{"formula": "F-covered bixbyite In₂O₃(111) with 3.4 F atoms per nm²", "case": "reaction In(NH2)2* + F* + NH3(g) → In(NH2)3* + HF(g) at a top In atom (originally bonded to 3 O and 3 F), 1.78 nm² cell", "xc": "ωB97M-V//r2SCAN+rVV10", "remark": "not checked against measurements", "ligand uptake energy (negative = exothermic) [eV]": 0.86}
{"formula": "YF₃ (010) surface", "case": "reaction Y* + CO(g) → Y(CO)* at a top Y atom (originally bonded to 8 F), 1.66 nm² cell", "xc": "rev-vdW-DF2//r2SCAN+rVV10", "remark": "not checked against measurements", "ligand uptake energy (negative = exothermic) [eV]": -0.38}
{"formula": "sixfold-coordinated site on GaF₃(01-12)", "case": "reaction Ga(NMe2)2* + F* + Ga(NMe2)3(g) → Ga(NMe2)3* + GaF(NMe2)2(g) at a top Ga atom (originally bonded to 6 F), 2.01 nm² cell", "xc": "HSE06-D3(BJ)//r2SCAN+rVV10", "remark": "not checked against measurements; a state may be metastable", "ligand uptake energy (negative = exothermic) [eV]": -0.70}
{"formula": "HfF₄ (-111) surface", "case": "reaction HfCl3* + F* + SiCl4(g) → HfCl4* + SiFCl3(g) at a top Hf atom (originally bonded to 6 F), 1.78 nm² cell", "xc": "HSE06-D3(BJ)//r2SCAN+rVV10", "remark": "not checked against measurements; a state may be metastable", "ligand uptake energy (negative = exothermic) [eV]": 0.31}
{"formula": "ZrF₄ in amorphous form", "case": "reaction Zr(C2H5)3* + F* + Zn(C2H5)2(g) → Zr(C2H5)4* + ZnF(C2H5)(g) at a top Zr atom (originally bonded to 6 F), 1.39 nm² cell", "xc": "rev-vdW-DF2//r2SCAN+rVV10", "remark": "not checked against measurements; one site of one small amorphous model", "ligand uptake energy (negative = exothermic) [eV]": 1.70}
{"formula": "sixfold-coordinated site on ScF₃(100)", "case": "reaction Sc* + F* + CH3OH(g) → Sc(OCH3)* + HF(g) at a top Sc atom (originally bonded to 6 F), 1.62 nm² cell", "xc": "rev-vdW-DF2//r2SCAN+rVV10", "remark": "not checked against measurements", "ligand uptake energy (negative = exothermic) [eV]": 0.34}
{"formula": "SnF₄ (001) surface", "case": "reaction SnH3* + F* + H2(g) → SnH4* + HF(g) at a top Sn atom (originally bonded to 6 F), 1.65 nm² cell", "xc": "ωB97M-V//r2SCAN+rVV10", "remark": "not checked against measurements; a state may be metastable", "ligand uptake energy (negative = exothermic) [eV]": 1.24}
{"formula": "fluorinated m-HfO₂(-111) with 18.3 F/nm²", "case": "reaction Hf(C2H5)* + F* + C2H6(g) → Hf(C2H5)2* + HF(g) at a top Hf atom (originally bonded to 6 F; already out on the surface, 6.3 Å from its lattice site), in a rebuilt form of the surface, 1.31 nm² cell", "xc": "rev-vdW-DF2//r2SCAN+rVV10", "remark": "not checked against measurements; the surface has many rebuilt forms, and lower ones may exist; the surface is metastable, as it has a lower form", "ligand uptake energy (negative = exothermic) [eV]": 2.45}
{"formula": "six-coordinate site of α-AlF₃(01-12)", "case": "reaction Al(CH3COO)* + F* + CH3COOH(g) → Al(CH3COO)2* + HF(g) at a top Al atom (originally bonded to 6 F), 1.92 nm² cell", "xc": "ωB97M-V//r2SCAN+rVV10", "remark": "not checked against measurements; a state may be metastable", "ligand uptake energy (negative = exothermic) [eV]": -0.46}
{"formula": "MnCl₂ (10-14) surface", "case": "reaction Mn(acnac)* + Cl* + Hacnac(g) → Mn(acnac)2* + HCl(g) (acnac = 4-iminopent-2-en-2-olate) at a top Mn atom (originally bonded to 5 Cl), 1.58 nm² cell", "xc": "ωB97M-V//r2SCAN+rVV10", "remark": "not checked against measurements", "ligand uptake energy (negative = exothermic) [eV]": 0.30}
{"formula": "LaCl₃ (10-10) surface", "case": "reaction LaBr2* + Cl* + HBr(g) → LaBr3* + HCl(g) at a top La atom (originally bonded to 8 Cl), 1.96 nm² cell", "xc": "ωB97M-V//r2SCAN+rVV10", "remark": "not checked against measurements", "ligand uptake energy (negative = exothermic) [eV]": -0.03}
{"formula": "ZnF₂(110) with one added ZnF₂ unit", "case": "reaction Zn(PMe3)* + PMe3(g) → Zn(PMe3)2* at the added Zn atom (originally bonded to 5 F), 1.65 nm² cell", "xc": "RPBE//r2SCAN+rVV10", "remark": "not checked against measurements; a state may be metastable", "ligand uptake energy (negative = exothermic) [eV]": -0.59}
{"formula": "SrF₂ (111) surface", "case": "reaction Sr(acnac)* + F* + Hacnac(g) → Sr(acnac)2* + HF(g) (acnac = 4-iminopent-2-en-2-olate) at a top Sr atom (originally bonded to 7 F), 1.29 nm² cell", "xc": "ωB97M-V//r2SCAN+rVV10", "remark": "not checked against measurements", "ligand uptake energy (negative = exothermic) [eV]": 0.69}
{"formula": "CdF₂ (111) surface", "case": "reaction Cd* + F* + CH3OH(g) → Cd(OCH3)* + HF(g) at a top Cd atom (originally bonded to 7 F), 1.50 nm² cell", "xc": "ωB97M-V//r2SCAN+rVV10", "remark": "not checked against measurements; a state may be metastable", "ligand uptake energy (negative = exothermic) [eV]": 0.30}
{"formula": "MgF₂ (110) surface", "case": "reaction Mg* + NMe3(g) → Mg(NMe3)* at a top Mg atom (originally bonded to 5 F), 1.58 nm² cell", "xc": "HSE06-D3(BJ)//r2SCAN+rVV10", "remark": "not checked against measurements", "ligand uptake energy (negative = exothermic) [eV]": -1.37}